crystal; space group; case; functional; remark; result
CH3CH2O on the (111) surface of iridium precovered with 7.8 chlorine atoms per nm²; -; 1.03 nm² surface supercell; rev-vdW-DF2; "this method missed its lab check on clean surfaces; the layer rearranges into a higher form than its reference, and a lower one may exist; the search may have missed a lower arrangement of the layer"; "formation energy (against CH4(g), H2O(g) and H2(g)) 2.10 eV; change in adsorption energy from the clean surface (positive if weaker) 0.62 eV"
crystalline InGaZnO4 (R3m) containing 4.9×10²⁰ cm⁻³ of substitutional W on 4% of the In positions; -; crystal with Ga and Zn in separate layers, periodic array of neutral dopants, at the undoped r2SCAN lattice, a competing form, site symmetry 3m; r2SCAN; not checked against measurements; "energy relative to the preferred form with site symmetry 3m 0.65 eV; mean nearest-neighbor distance of W 2.014 Å; shortest nearest-neighbor distance of W 2.002 Å; longest nearest-neighbor distance of W 2.027 Å; displacement of W from the lattice site 0.05 Å"
solid Dy(C12H26N5)(C5H5)2 (C12H26N5 has SMILES CC(C)N=C(N=C(N(C)C)N(C)C)[N-]C(C)C); -; molecular solid, P-1, 2 f.u. per primitive cell; r²SCAN-D4//rev-vdW-DF2; the same calculation in rev-vdW-DF2 missed its lab check on differences between like compounds; "static sublimation energy (no vibrations) 130.5 kJ/mol; sublimation enthalpy at 298 K (estimated as the static energy minus 2RT) 125.6 kJ/mol; D4 dispersion part of the static sublimation energy 90.4 kJ/mol"
ZrCl4 on AlN(0001) with 75% of top Al sites capped by OH and 25% by H2O; -; associative (non-dissociative) adsorption at 1.00 nm⁻²; rev-vdW-DF2//r²SCAN+rVV10; "not checked against measurements; partly dissociated, with a bond stretched by over 18%; the slab has an unscreened polarization field; the surface is metastable, as it has a lower form; a bond of the surface opens"; adsorption energy (negative if bound) -1.83 eV
4H-CSi; P6_3mc; interstitial C next to a Ti-for-Si substitution, 4H polytype, charge -1, spin 1/2, on the quasi-cubic site of Si, about Cs symmetry, nucleus: C with 1 C at 1.38 Å, 2 Si at 1.80 to 1.81 Å and 1 Ti at 2.08 Å, 1.38 Å from the atom with the most spin; HSE06; -; "isotropic ¹³C hyperfine coupling a -16.1 MHz; axial ¹³C hyperfine coupling b (A∥ = a + 2b) 7.85 MHz; net spin on the atom (in its Voronoi cell) 0.068 electrons; net s spin on the atom (in its PAW sphere) -0.001 electrons; net p spin on the atom (in its PAW sphere) 0.028 electrons"
cubic InP; F-43m; H interstitial defect next to a Mg-for-In substitution, most stable geometry for each charge state; r2SCAN; -; "lowest principal value of the elastic dipole (positive if it expands the crystal) (charge 0) 3.4 eV; middle principal value of the elastic dipole (positive if it expands the crystal) (charge 0) 3.4 eV; highest principal value of the elastic dipole (positive if it expands the crystal) (charge 0) 4.0 eV"
amorphous In-Ga-Zn oxide (In:Ga:Zn = 4:1:1); -; "In atom (bonded to 4 O; to 5 O without the defect; 2.64 Å from the defect) at an O vacancy (charge +2; the missing O was bonded to 4 In; nearest metals In at 2.2 Å, In at 2.5 Å, In at 2.5 Å, In at 2.6 Å and In at 3.1 Å)"; LAK on r²SCAN geometries; "such values missed their lab check, which had only other elements; a learned potential made the glass"; quadrupole coupling C_Q of ¹¹⁵In -274 MHz
hydroxylated wurtzite ZnO(0001), with 5.6 bridging OH per nm²; -; recoil ejection of OH from the surface, 1.08 nm² cell, 0 K, one simulation of a 4.499 eV kick along the outward normal to the whole OH unit, which is anchored by 3 O-Zn bonds and whose O sits 0.96 Å below the top atom; r²SCAN molecular dynamics; -; "greatest force pulling the OH back 2.18 eV/Å; rise of the OH at the greatest force 0.63 Å; angle of its flight from the normal (as the OH comes clear) 2 degrees; kinetic energy of its lateral motion (as the OH comes clear) 0.00 eV; kinetic energy of its rotation and vibration (as the OH comes clear) 0.06 eV; kinetic energy of the slab (as the OH comes clear) 0.44 eV"
bare Ge(100) p(2×2) surface with tilted dimers; -; S atom (bonded to 2 H, and to Ge of the surface) of intact adsorbed H2S, adsorbed at a surface density of 0.78 × 10¹⁴ per cm²; r²SCAN+rVV10; -; "shortest bond length S-H 1.35 Å; longest bond length S-H 1.36 Å; bond length S-Ge (to the surface) 2.54 Å; height above the adsorbate-free surface's top heavy atom 1.6 Å"
gaseous Sn(OH)(iPr-amd); -; name: (N,N'-diisopropylacetamidinato)(hydroxo)tin; PBE0-D3(BJ)//ωB97X-D3(BJ); "not checked against measurements; the ion is at best metastable"; anion vertical detachment energy 0.89 eV
interstitial H atom near the interface of HfO2 with GaN(0001); -; 1.1 Å into the amorphous HfO2 from interface 1, the Ga face, (0001), of GaN against HfO2, bonded to 1 O at charge +1, bonded to 1 Ga + 1 Hf at charge -1; HSE06; "one site in one model; the H stays a proton, with its electrons on the stack's own atoms; its depth differs with its charge; this method missed its lab check"; effective correlation energy U (charge 0) -3.70 eV
the reaction HCOOH* → CHOH* + O* on Mo(110) precovered with 1.7 (CH3)3CN per nm²; -; 1.75 nm² cell; harmonic transition-state theory on rev-vdW-DF2; this method missed its lab check on clean surfaces' barriers; "log10 of the forward rate constant in s⁻¹ (200 °C) 9.0; log10 of the forward rate constant in s⁻¹ (300 °C) 9.8; log10 of the forward rate constant in s⁻¹ (400 °C) 10.3; log10 of the backward rate constant in s⁻¹ (300 °C, per site at unit coverages) -1.8"
h-BN; -; N on the B site next to a Be-for-B substitution, at the measured lattice, charge -1, atom: N with 2 B at 1.40 Å and 1 Be at 1.54 Å, 1.5 Å from the defect; r²SCAN ΔSCF; such values missed their lab check; "core-level N 1s binding-energy shift (relative to the perfect crystal) -2.45 eV; initial-state part of the N 1s shift (relative to the perfect crystal) -2.46 eV; final-state (screening) part of the N 1s shift (relative to the perfect crystal) 0.01 eV"
bare Al(111); -; N atom (bonded to 2 C and Zr) of intact adsorbed ZrCp(NMe2)3, coverage 0.91 per nm²; r²SCAN ΔSCF on r²SCAN+rVV10 geometries; "its lab check passed, but had no case like this; partly dissociated, with a bond stretched by over 18%; the hole is probably overscreened in this small cell; a charge-transfer final state, so the main line may lie higher"; core-level N 1s binding energy (from the Fermi level, calibrated to one measured line) 398.31 eV
hydroxylated (101) face of α-cristobalite SiO2 with 4.9 OH nm⁻² present as single silanols; -; "band of the Si-O stretch of O bonded to Hf and Si (mixed with the Hf-O stretch of O bonded to Hf and Si; one mode per cell) at the reacting site before the step O-HfCl3* + MeOH → O-HfCl2(OMe)* + HCl (earlier: HfCl4 binds at O-H and loses Cl as HCl), 1.6 nm² supercell"; PBEsol; not checked against measurements; infrared intensity (per cell, field normal to the surface) 330 km/mol
gaseous GaH2(OH2); -; name: aquadihydridogallium; binary-encounter-Bethe (BEB) theory on G0W0 levels//ωB97X-D3(BJ); not checked against measurements; "total electron-impact ionization cross section at 50 eV 6.82 Å²; total electron-impact ionization cross section at 70 eV 7.11 Å²; total electron-impact ionization cross section at 100 eV 6.91 Å²; total electron-impact ionization cross section at 200 eV 5.66 Å²; total electron-impact ionization cross section at 500 eV 3.57 Å²; total electron-impact ionization cross section at 1000 eV 2.27 Å²"
Ni atom dissolved interstitially in amorphous Si2N2O; -; +1 charge state, Fermi level at the middle of the gap, averaged over supercells using the most stable site in each; DD-PBE0 on r²SCAN geometries; "not checked against measurements; a learned potential made the glass; the guest binds to a flaw of the glass in some cells"; solution energy (against a free Ni atom) -2.14 eV
non-crystalline In–Ga–Zn oxide with [In]:[Ga]:[Zn] = 1:3:6; -; "Zn atom (bonded to 4 O; 3.46 Å from the defect) at an O vacancy (charge 0; the missing O was bonded to 1 In, 1 Ga and 2 Zn; nearest metals In at 1.6 Å, Ga at 1.9 Å, Zn at 2.1 Å, Zn at 2.1 Å and Zn at 3.5 Å)"; LAK on r²SCAN geometries; "such values missed their lab check; a learned potential made the glass"; quadrupole coupling C_Q of ⁶⁷Zn 19.1 MHz
antipolar orthorhombic Pbca HfO2 with an uncompensated oxygen-vacancy concentration of 3.12% of O sites; -; epitaxially constrained to the polar phase's +2% biaxially strained (001) plane, in its own most stable orientation, Hf32O62 cell; r2SCAN; not checked against measurements; energy relative to the polar Pca21 film -18.2 meV per formula unit
CH2 on the Ru(0001) surface at a hexafluoroacetylacetonate precoverage of 1.3 nm⁻²; -; 1.59 nm² cell, hfac: hexafluoroacetylacetonate; RPBE//rev-vdW-DF2; "the same calculation in rev-vdW-DF2 missed its lab check on clean surfaces; the clean surface's cell may differ in width"; change in adsorption energy from the clean surface (positive if weaker) -0.06 eV
non-crystalline InGaZnO4 formed by cooling at 270 kelvin per picosecond; -; O atom (neighbours Ga at 1.82 Å (which has 4 O), Ga at 1.94 Å (5 O), Zn at 1.99 Å (4 O)), quenched sample no. 8, free of defects, convolved with a 1 eV broadening function, energies calibrated on the observed peak of ZnO; r²SCAN with half a core hole; "such values missed their lab check; a learned potential made the glass"; "onset of the O K-edge absorption (where the cross-section reaches 0.25 Mb) 531.96 eV; centroid of the O K-edge absorption (over 528 to 548 eV) 539.46 eV; peak energy of the O K-edge absorption (1st of 4 peaks) 534.3 eV; peak energy of the O K-edge absorption (2nd of 4 peaks) 536.3 eV; peak energy of the O K-edge absorption (3rd of 4 peaks) 538.6 eV; peak energy of the O K-edge absorption (4th of 4 peaks) 544.1 eV"
layered hexagonal GaN co-doped with 8.33 cat% Mg and 8.33 cat% Ti, held flat; -; epitaxially strained to the (0001) plane of the wurtzite phase at -2% biaxial strain, single Ga40Mg4Ti4N48 SQS; PBEsol; not checked against measurements; energy relative to the wurtzite film 545.4 meV per formula unit
Nb_W in a-Ni55W45; -; averaged over sites; r2SCAN; "not checked against measurements; a learned potential made the glass; only 1 site gave a value; sites were chosen for an easy hop of the host's atom"; "binding energy to a neighbouring W vacancy (positive if they attract) 0.14 eV; barrier to hop into a neighbouring W vacancy 0.66 eV"
(10-14) MnCl2 surface; -; reaction Mn(THF)* + THF(g) → Mn(THF)2* at a top Mn atom (originally bonded to 5 Cl), surface unit cell of 1.58 nm²; rev-vdW-DF2//r²SCAN+rVV10; "not checked against measurements; a state may be metastable"; reaction energy of the ligand's uptake -0.43 eV
interstitial O atom close to the interface of amorphous HfO2 with single-layer WS2; -; 0.3 Å into the monolayer WS2 from interface 1, bonded to 3 Hf at charge +1, bonded to 3 Hf at charge -2, Fermi level at the VBM of monolayer WS2, against O2 molecules; r²SCAN+rVV10; "one site in one model; the defect moves or rebonds away from this site; its depth differs with its charge; not checked against measurements"; formation energy (charge +1) 0.49 eV
IrSi; Pnma; Ta on Si's site; optB86b-vdW on r²SCAN geometries; not checked against measurements; solution energy (against bulk Ta and bulk Si) 1.12 eV
cubic Y2O3; Ia-3; Cu on Y's site, on the Y site with 6 O neighbours at a mean 2.28 Å, net spin 2 μB at charge 0 and 1 μB at charge -1, in a metastable form at charge 0; DD-r²SCAN; such values missed their lab check; "vertical emission energy if radiative (electron capture at charge 0) 3.53 eV; vertical photoionization energy (electron release from charge -1) 6.09 eV"
m-HfO2; -; Si-for-Hf substitution next to a Ca-for-Hf substitution, charge -2, atom: O with 1 Si at 1.62 Å, 1 Hf at 2.01 Å and 1 Ca at 2.30 Å, 1.6 Å from the defect; r2SCAN; -; "Bader charge of O (ground state) -1.49 e; change in the Bader charge of O (from the perfect crystal) -0.20 e"
amorphous MgSiO3; -; one Kr atom; transition-state theory on r²SCAN+rVV10; "not checked against measurements; a learned potential made the glass; uncertain by an order of magnitude or more; a real film may be far more permeable; in some cells a lower path may be missing, or counted from a lower form of the glass, or one of the path's saddles is unconfirmed, so the barrier may be too low"; "log10 of the permeability in mol/(m s Pa) (dilute gas, 25 °C, median over 5 cells) -85.7; log10 of the permeability in mol/(m s Pa) (dilute gas, 200 °C, median over 5 cells) -59.4; log10 of the permeability in mol/(m s Pa) (dilute gas, 400 °C, median over 5 cells) -46.1; log10 of the permeability in mol/(m s Pa) (dilute gas, 900 °C, median over 5 cells) -32.6"
amorphous In-Ga-Zn oxide (In:Ga:Zn = 2:3:1); -; "O atom (bonded to 1 In, 2 Ga and 1 Zn; to 1 In and 2 Ga without the defect; 2.64 Å from the defect) at interstitial H (charge -1; as H on metal; nearest metals Ga at 1.7 Å, Zn at 1.7 Å, Ga at 2.5 Å, In at 3.5 Å and In at 3.6 Å)"; r2SCAN; "such values missed their lab check; a learned potential made the glass; usually not the lowest form at this charge; includes a lasting rearrangement of the glass; the sign means little, as η is near 1"; "quadrupole coupling C_Q of ¹⁷O 1.77 MHz; field-gradient asymmetry η 0.95"
hydroxylated hexagonal La2O3(0001), with 10.0 OH per nm²; -; "band of the O-H stretch of weakly hydrogen-bonded OH bonded to three La (the higher in wavenumber of 2 such; one mode per cell) at the reacting site after the step O-HfCl3* + H2O → O-HfCl2(OH)* + HCl (earlier: HfCl4 binds at O-H and loses Cl as HCl), 1.2 nm² cell"; r²SCAN+rVV10; "not checked against measurements; one of several forms of this termination; the product may have lower forms"; infrared intensity (per cell, field normal to the surface) 14 km/mol
orthorhombic Pca2_1 ZrO2:Mg (3.12% of cation sites) with compensating vacancies on 1.56% and additional uncompensated vacancies on 1.56% of the O sites; -; cell relaxed to zero stress, single Zr31MgO62 SQS, all units switched together through Pbcm, oxygen penetrating the cation planes; r²SCAN+rVV10; -; "mean travel of the anions relative to the cations 0.716 Å; effective charge of an anion over its travel -1.99 e"